Computed values

amorphous HfO2 between TiN(001) electrodes with 5.2 more O per nm², Hf atom (bonded to 6 O at 1.97 to 2.33 Å and 1 N at 2.54 Å; 2.5 Å into the amorphous HfO2 from the electrode's outer plane) in a stack
functional: PBEsol ΔSCF on r2SCAN geometries
remark: atoms' shifts narrowly missed their lab check; one small model of the interface; the stack has a lower, rebuilt form; the oxide's binding energies are probably too high
Hf 4f binding energy relative to gas-phase HfF₄ (solid referenced to the Fermi level, gas to the vacuum level): -9.20 eV